Simulation summary

We ran r2SCAN+rVV10//rev-vdW-DF2 on the Si₃H₈* → SiH₃SiHSiH₃* + H* step on a CoSi(100) slab with Co/Si termination and 2.6 acac per nm² already adsorbed (1.56 nm² cell, acac: acetylacetonate) (remark: the same calculation in rev-vdW-DF2 missed its lab check on clean surfaces' barriers; the slab's lower magnetic state isn't used) and found that its reverse activation barrier from the separately adsorbed products is 0.34 eV and its energy of the transition state relative to the gas-phase reactant is -1.67 eV. When an O atom (bonded to 1 In and 2 Ga; 3.23 Å from the defect) at an O vacancy (charge +2; the missing O was bonded to 3 In; nearest metals In at 2.4 Å, In at 2.6 Å, In at 2.8 Å, In at 2.8 Å and Ga at 2.9 Å) in amorphous indium gallium oxide with an atomic In:Ga ratio of 3:1 is calculated with HSE06 on r2SCAN geometries (remark: such values missed their lab check; a learned potential made the glass), the quadrupole coupling C_Q of ¹⁷O is 6.31 MHz. When HCHO adsorbed on the Ru(0001) surface precovered with 5.9 × 10^14 C₂H₅/cm² (1.02 nm² cell) is calculated with optB88-vdW//rev-vdW-DF2 (remark: the same calculation in rev-vdW-DF2 missed its lab check on clean surfaces), the adsorption energy (negative if bound) is -0.85 eV and the change in adsorption energy from the clean surface (positive if weaker) is 0.51 eV. We ran RPBE on r2SCAN geometries on Ru_Nb in tetragonal niobium trialuminide (I4/mmm, No. 139) (remark: not checked against measurements) and found that its solution energy (against bulk Ru and bulk Nb) is 0.55 eV.